Computed values

* Hf2ZrNbO8 [Amm2, #38]: PBE (remark: doubtful: it includes the strain energy of another functional's geometry) E_form -3.2 eV per atom
* 4H-SiC: SevenNet-0 (machine-learned potential) VRH shear modulus G 122.5 GPa, E_Hill 306.9 GPa, energy relative to the P3m1 phase 0.06 meV/atom, Poisson's ratio (Hill) 0.253, empirically predicted hardness HV 18.49 GPa, isotropic aggregate VP 10.81 km/s [experimental value: Young's modulus = 440 GPa (4-layer polytype, ceramic, mixed 4H/6H, powder with 0.22 wt% O, 3.19 g/cm3), Poisson's ratio = 0.14 (4H, single crystal, 298 K), Knoop hardness = 23.9 GPa (4-layer polytype, ceramic, 300 g load, mixed 4H/6H, powder with 0.98 wt% O, 3.12 g/cm3), longitudinal speed of sound = 13.5 km/s (4H); SiC (hexagonal (α), P63mc): shear modulus = 168.3 GPa (293 K)]